{"formula": "polar orthorhombic hafnium(IV) oxide", "sg": "No. 29", "case": "interstitial hydrogen atom next to nitrogen on the oxygen site, charge +1, spin 1/2, on the O site with 3 Hf at a mean 2.10 Å, about C1 symmetry, nucleus: O with 3 Hf at 2.05 to 2.14 Å, 2.88 Å from the atom with the most spin", "xc": "HSE", "remark": "this charge is never the stable one; the electron may be partly the host's own", "¹⁷O HFC principal value Aii (lowest in magnitude) [MHz]": 0.50, "oxygen-17 hyperfine interaction tensor eigenvalue with the middle absolute value [MHz]": 0.74, "largest-magnitude principal value of the ¹⁷O hyperfine tensor [MHz]": -11.9, "A_iso^core(¹⁷O) [MHz]": 3.39}